Formula	System	Functional	Remark	Phonon frequency f_50 at 50% of the accumulated κ_ph [THz]	Phonon mean free path at 50% cumulative thermal conductivity [nm]
β-CSi	silicon-site boron, q = -1, defect density 1×10²⁰ cm⁻³, RTA at 300 K, without phonon-carrier scattering	PBEsol (partly with r²SCAN force constants) + T-matrix and Boltzmann transport	the same calculation in r2SCAN missed its lab check on dopants that give free carriers; the defect's scattering is probably a little low	4.6	750